First-principles data

α-cristobalite SiO2(101) with 4.9 single silanols per nm², band of the antisymmetric N-C stretch of CH3 bonded to N (mixed with the rock of CH3 bonded to N; 3 modes per cell) at the reacting site before the step O-Mo(NMe2)3* → O-MoH(NMe2)2* + MeN=CH2 (earlier: Mo(NMe2)4 binds at O-H and loses NMe2 as HNMe2), 1.6 nm² cell; rev-vdW-DF2 (remark: not checked against measurements); infrared intensity (per cell, field normal to the surface): 17 km/mol